Calculated properties

1. Mg$_{14}$ZrAl intermetallic (Amm2, no. 38), $\mathrm{Au_{Mg}}$ defect (site 5 of 7), 1 in 28: DFT-r2SCAN energy of substitution -1.21 eV